Simulation summary

hydroxylated (101) face of α-cristobalite SiO2 with 4.9 OH nm⁻² present as single silanols, band of the O-H stretch of hydrogen-bonded OH bonded to Si (one mode per cell) at the reacting site before the step Zn-O-H* + HfCl4 → Zn-O-HfCl3* + HCl (earlier: ZnMe2 binds at O-H and loses Me as CH4, then H2O replaces the grafted group's Me with OH, releasing CH4), cell covering 1.6 square nanometres; r²SCAN+rVV10 (remark: such values missed their lab check in r2SCAN+rVV10; rough for a hydrogen-bonded group); anharmonic frequency (Morse estimate): 2655 cm-1